Simulation summary

DFT (PBEsol) run on Ir in Fm-3m, adsorbed atomic C on the (111) surface, unreconstructed, with the B step (close-packed, with a triangular microfacet), on the vicinal (332) surface with terraces 12.5 Å wide, one C per 8.1 Å of step, with C at the step, bonded to 1 Ir of the step's edge, 1 Ir of the terrace and 2 Ir of the step's foot finished: height above the unrelaxed step edge = -0.94 Å, offset from the unrelaxed step edge towards the lower terrace = 1.64 Å, shortest C-Ir distance = 1.97 Å